DFT results

At the DFT (r2SCAN) level, Sr2CaWO6 (space group I4/m) shows a Vzz(Sr) of -8.51 ×10²¹ V/m², an asymmetry parameter η of the Sr EFG tensor of 0.00, an absolute value of eQV_zz/h at the strontium nucleus of 62.7 MHz, a highest nuclear quadrupole resonance frequency of strontium of 10.5 MHz, a Vzz(Ca) of -0.54 ×10²¹ V/m² and an asymmetry parameter η of the Ca EFG tensor of 0.00.
At the DFT (r2SCAN) level, BaMgPF (space group P4/nmm) shows a conduction-band effective mass parallel to the ab plane of 0.48 m0 and an electron effective mass along [001] of 0.80 m0.
At the DFT (r2SCAN) level, Ba2PtZn3Ge4 (space group P-4m2) shows a N_5d(EF) of Ba in states/(eV·Ba atom) of 0.36, a N_5d(EF) of Pt in states/(eV·Pt atom) of 0.42, a N_3d(EF) of Zn in states/(eV·Zn atom) of 0.012, a N_4s(EF) of Ge in states/(eV·Ge atom) of 0.042 and a N_4p(EF) of Ge in states/(eV·Ge atom) of 0.42.
According to r²SCAN+rVV10, Tl2BaSnTe4 (space group I-42m) has an energy above the convex hull of 0.0 meV per atom, a cohesive energy per atom of 3.32 eV per atom, a crystal density of 6.95 g/cm3 and a ΔEf with SOC of -0.733 eV per atom.
According to DFT (r2SCAN), Gd3BiRh4O14 (space group R-3m) has a dNN(Rh–O) of 1.99 Å, a dNN(Gd–O) of 2.21 Å and a dNN(Bi–O) of 2.22 Å.
According to r²SCAN+SOC, BaLaAuSe3 (space group P21/m) has a valence-band spin-splitting energy of 0.00 meV, a linear-in-k valence-band spin-splitting parameter of 0.00 eV Å, a spin splitting of the conduction band of 0.00 meV and a linear spin-splitting coefficient of the conduction band of 0.00 eV Å.
At the DFT (r2SCAN) level, Sc4Rh2PdCu (space group R-3m) shows an electronic DOS at the Fermi energy of 0.55 per eV per atom.
According to r²SCAN+rVV10, Ni5RhTe12 (space group C2/m) has a n(Ni 3d) per atom summed over filled states of 8.8, an EF-referenced center of mass of the occupied Ni 3d partial DOS of -2.65 eV, a n(Rh 4d) per atom summed over filled states of 8.3, an EF-referenced center of mass of the occupied Rh 4d partial DOS of -2.87 eV, a n(Te 5s) per atom summed over filled states of 1.9 and an EF-referenced center of mass of the occupied Te 5s partial DOS of -11.75 eV.